{"compound": "rutile SnO2", "system": "In-on-Sn substitution, charge +1, spin 1, about C2v symmetry, nucleus: Sn with 6 O at 2.05 to 2.08 Å, 3.64 Å from the atom with the most spin, mean of 4 alike", "method": "DD-PBE0 on HSE06 geometries", "remark": "the isotropic part lacks core polarization", "isotropic ¹¹⁹Sn hyperfine coupling a [MHz]": 8.48, "axial ¹¹⁹Sn hyperfine coupling b (A∥ = a + 2b) [MHz]": -0.52}